Crystal; Space group; Case; Theory; Remark; Highest optical phonon frequency at Γ [cm^-1]
GeSbSe3; R-3; -; r²SCAN+D3(BJ); without LO-TO splitting; 322
ScRuNiIn; F-43m; -; DFT (LDA); without LO-TO splitting; 244
AgCu3Ga2; P3m1; -; DFT-PBEsol; without LO-TO splitting; 234
Mg2HgZn3O6; P3m1; -; MACE-MPA-0 (machine-learned potential); without LO-TO splitting; 552
Ga2GeTe; I-42d; +2% (001) biaxial strain; DFT-PBEsol; without LO-TO splitting; 277
BeHgGeS4; I-4; -; DFT-r2SCAN; without LO-TO splitting; 533
Ca2P2O7; C2/m; -; DFT-r2SCAN; without LO-TO splitting; 1106
ScIn2Al; P4/mmm; -; DFT-r2SCAN; without LO-TO splitting; 245